Simulation summary

Formula  Space group  Theory  Remark  net magnetic moment μ [μB per atom]
LaFe3IrSb12  R-3  DFT (r2SCAN)  -  0.00
InAl4N5  Cmc21  hybrid DFT (HSE06)  -  0.00
Ag6Mg7Al4Se16  I-43m  r2SCAN+rVV10  -  0.00
RuSi2  P4/mmm  DFT (r2SCAN)  -  0.00
HfZrTa2O9  Pm  DFT (r2SCAN)  -  0.00
Os4AlSi3  Im-3m  DFT (PBEsol)  -  0.00
AgGaSeS  Cc  DFT (r2SCAN)  -  0.00
GaSb3O6  P2_1  r2SCAN+rVV10  -  0.00
Li6Al5NbO12  R3m  DFT (r2SCAN)  -  0.00
Ca4Cu3NiV4O16(OH)4  P-1  DFT (r2SCAN)  the magnetic order is undecided  0.03
ordered Al2Ge0.5Si0.5As2  P3m1  hybrid DFT (HSE06)  -  0.00
B2OS2  P-3m1  rev-vdW-DF2  -  0.00